{"formula": "W3PdGe2Si3", "sg": "#42", "xc": "TPSS", "remark": "doubtful: it includes the strain energy of another functional's geometry", "energy relative to the composition-weighted average of WGeSi and WPdSi in their I4mm forms [meV per atom]": 104.2}